DFT results

cubic Yb3SbN (Pm-3m, cubic) by HSE06 => computed band gap 0.00 eV
cubic NaPF6 (Fm-3m, cubic) by r2SCAN (remark: without LO-TO splitting) => top optical phonon 819 cm-1
Hg2SO4 (C2) by HSE06 => computed band gap 3.79 eV
tetragonal H2O2 (P41212, tetragonal) by a symmetry test for polarity (on r2SCAN+D4's structure) => ideal switching field 0.0 MV/cm
orthorhombic RbKPtP2 (Cmcm, orthorhombic) by r2SCAN+rVV10 => volume 26.5 Å³/atom
Th2N2ClF (P4mm) by r2SCAN+rVV10 => energy of formation -2.72 eV/atom
tetragonal SrRu2Ge2 (I4/mmm, tetragonal) by phonons alone in PBEsol, at 300 K => mean free path of electrons at 300 K 10.0 nm
trigonal Pd2InSn2 (P-3m1, trigonal) by the learned potential PET-MAD, at its own relaxed structure and not DFT's => volume in a learned potential, at its own relaxed structure 20.89 Å³ per atom, formation energy in a learned potential, at its own relaxed structures -0.386 eV per atom, energy above rivals in a learned potential, at its own relaxed structures 87 meV per atom
β-In2Se3 (R-3m, rhombohedral) by r2SCAN => net moment 0.00 μB/atom
cubic Ca4ScRh6P6 (Im-3m, cubic) by a learned potential, quasi-harmonic to first order, on a structure that the potential relaxed and DFT didn't => thermal expansion along c at 300 K by a learned potential 9.7 10⁻⁶/K
orthorhombic PbTeS3 (P212121, orthorhombic), temperature: 300 by Boltzmann equation in PET-MAD, on a structure that the potential relaxed and DFT didn't => mean lattice thermal conductivity at 300 K by the Boltzmann equation in a learned potential 0.40 W/(m K), lattice thermal conductivity in its best direction at 300 K by the Boltzmann equation in a learned potential 0.48 W/(m K), lattice thermal conductivity in its worst direction at 300 K by the Boltzmann equation in a learned potential 0.34 W/(m K), ratio of the best direction's lattice thermal conductivity to the worst's at 300 K by the Boltzmann equation in a learned potential 1.41, mean lattice thermal conductivity with one isotope of each element at 300 K by the Boltzmann equation in a learned potential 0.40 W/(m K), mean width of the phonons, as a share of their frequency, at 300 K by the Boltzmann equation in a learned potential 7.5 %
monoclinic AgAuCl4 (C2/c, monoclinic) by a calculation of effective masses (r2SCAN on HSE06+D3's structure, without spin-orbit coupling) => mean hole mass in r2SCAN 1.64 mₑ, density-of-states mass of the electrons 1.55 mₑ, electron mass in the lightest direction 0.72 mₑ, electron mass in the heaviest direction 4.14 mₑ, electrons' distance to the next band at their edge 0.46 eV, density-of-states mass of the holes 1.67 mₑ
tetragonal CeNF (P4/nmm, tetragonal) by r2SCAN+rVV10 => net moment 0.00 μB/atom
anti-Ruddlesden–Popper Ca4As2O (I4/mmm, tetragonal) by r2SCAN => computed band gap 1.58 eV
rhombohedral CaGeO3 (R-3, rhombohedral) by HSE06 => net moment 0.00 μB/atom
PrPd2Bi (Fm-3m) by r2SCAN => volume 21.8 Å³/atom